Simulation summary

Within a tunnelling model on r²SCAN (VASP, relaxed), B substituting for Si in plane 4 (site 1, 4 Si neighbors) at the a-Ti0.50Si0.50/Si interface, sample 9 is found to have a log10(ρc [Ω·cm²]) of -9.18.